DFT results

Formula & Symmetry & Case & Functional & Lowest optical-branch frequency at the BZ center (negative for an imaginary mode) [1/cm] \\
\hline
LaHfCoAu & Amm2, #38 & - & PET-OMat-S (machine-learned potential) & 13.65 \\
GeSi$_2$O$_6$ & C2, #5 & -1% uniaxial strain parallel to [001] & rigid-ion Morse (force field) & 137.8 \\
CdSiNSb & P3m1, #156 & +1.5% uniaxial strain parallel to [1$\bar{1}$00] & MACE-MPA-0 (machine-learned potential) & 65.59 \\
NaCrSe$_2$ & R$\bar{3}$m, #166 & - & MACE-MPA-0 (machine-learned potential) & 116.2 \\
hcp Ni & - & - & DFT-PBE & 140.8 \\
EuB$_6$ & Pm$\bar{3}$m, #221 & - & DFT-r2SCAN & 149.4 \\
w-InN & - & - & DFT-PBE & 83.81 \\
SnSiO4 & F-43m & - & AM05 & -150.4 \\
hexagonal WC & P-6m2 & +3.6% shear strain between [1-100] and [11-20] & DFT-r2SCAN & 567.3 \\
ZrHfN$_2$ & P4/mmm, #123 & - & DFT-PBE & 171.7 \\
NiAg & R$\bar{3}$m, #166 & +1.5% [0001] uniaxial strain, lateral dimensions fixed & DFT-PBEsol & 106.5 \\
Ca$_3$Ga$_2$O$_5$Cl$_2$ & I4/mmm, #139 & - & PBE+D3(BJ) & -64.94 \\
WSSe & - & free-standing 2D crystal, both in-plane lattice constants changed by +0.8% & Stillinger-Weber (force field) & 201.1 \\
Sb$_2$S$_3$ & R$\bar{3}$m, #166 & +2.4% isotropic strain within the (0001) plane & PBE+D3(BJ) & 53.63 \\
Sr$_2$HfTiO$_6$ & Amm2, #38 & - & DFT-PBE & 69.96 \\
wurtzite AlN & P63mc & - & DFT-r2SCAN & 249.3 \\